originally adsorbate-free Ge(100) with buckled dimer rows in p(2×2) order, with 3.1 H nm⁻² added by adsorption, removal of one surface atom as GeH2(g), cell area 1.28 nm²
functional: RPBE//r²SCAN+rVV10
remark: not checked against measurements; an upper bound
lowest-energy removal cost among the sites examined, any ligands taken off the surface: 3.60 eV